{"compound": "Be2RuNi2Tm (201) surface", "space_group": "Cmmm", "system": "no spin", "method": "r2SCAN", "workfunction [eV]": 4.04}
{"compound": "IrOsEr (121) surface", "space_group": "Imma", "method": "r2SCAN", "workfunction [eV]": 3.99}
{"compound": "Pd5Mg2P2 (113) surface", "space_group": "P4/mmm", "method": "PBEsol", "workfunction [eV]": 4.55}
{"compound": "SnInTe2 (114) surface", "space_group": "P4/mmm", "method": "r2SCAN", "workfunction [eV]": 4.39}
{"compound": "NiCo (001) surface", "space_group": "Pbcm", "method": "r2SCAN", "workfunction [eV]": 4.97}
{"compound": "ErTaIr6", "space_group": "P4/mmm", "system": "(112) surface", "method": "r2SCAN", "workfunction [eV]": 4.62}
{"compound": "Sc3P (010) surface", "space_group": "Cmcm", "method": "PBEsol", "workfunction [eV]": 3.68}
{"compound": "W7V2Nb (11-2) surface", "space_group": "P2/m", "method": "r2SCAN", "workfunction [eV]": 4.79}
{"compound": "Ir2ErLa (211) surface", "space_group": "P4/mmm", "method": "PBEsol", "workfunction [eV]": 2.90}
{"compound": "Zr3P (131) surface", "space_group": "Cmcm", "method": "r2SCAN", "workfunction [eV]": 3.44}
{"compound": "Tc4N (100) surface", "space_group": "P2/m", "method": "r2SCAN", "workfunction [eV]": 5.01}
{"compound": "HoCoNi2Be2", "space_group": "Cmmm", "system": "(021) surface", "method": "r2SCAN", "workfunction [eV]": 4.15}
{"compound": "Tl2Sc6O (110) surface", "space_group": "Fm-3m", "method": "r2SCAN", "workfunction [eV]": 3.45}
{"compound": "Ga3Nb4Lu2C3 (310) surface", "space_group": "Cmcm", "method": "r2SCAN", "workfunction [eV]": 4.04}
{"compound": "Be3Ir4Si (211) surface", "space_group": "I4/mmm", "method": "r2SCAN", "workfunction [eV]": 4.71}
{"compound": "W3Nb6Ta (111) surface", "space_group": "P21/m", "method": "r2SCAN", "workfunction [eV]": 3.82}